crystal, space group, system, theory, ¹⁴N isotropic hyperfine coupling constant [MHz], ¹⁴N anisotropic hyperfine constant b (A∥ = a + 2b) [MHz], CQ(¹⁴N) [MHz], Voronoi atomic spin population ρ [electrons]
β-Si3N4, P63/m, "Pt on Si's site, charge +1, spin 1/2, about Cs symmetry, nucleus: N with 2 Si at 1.76 Å and 1 Pt at 2.00 Å, 2.0 Å from the atom with the most spin", DD-PBE0 on HSE06 geometries, 2.57, 5.64, 4.09, 0.094